Computed values

We ran r2SCAN+U+rVV10 on CsInVCl6 (space group P312) and found that its m_n* parallel to the (001) plane is 1.2 m_e and its electron effective mass along [001] is 1.1 m_e.
When cubic InCuIrMg (space group F4̄3m) is calculated with DFT (r2SCAN), the optical dielectric constant (real part, 633 nm) is -6.8 and the optical dielectric constant (imaginary part, 633 nm) is 9.6.
When monoclinic ZrSr₂F₈ (space group C2/m) is calculated with DFT (r2SCAN), the shear modulus μ is 32.6 GPa, the elastic modulus is 83.3 GPa, the transverse contraction ratio is 0.28, the density ρ is 4.71 g/cm3, the bulk modulus is 52.9 GPa and the universal anisotropy index A^U is 4.1.
We ran DFT (r2SCAN) on monoclinic V₃Y₂Ge₄ (space group P2₁/c) and found that its Y 4d contribution to N(E_F) in states per eV per Y atom is 0.35, its V 3d contribution to N(E_F) in states per eV per V atom is 0.70, its Ge 4s contribution to N(E_F) in states per eV per Ge atom is 0.006 and its Ge 4p contribution to N(E_F) in states per eV per Ge atom is 0.11.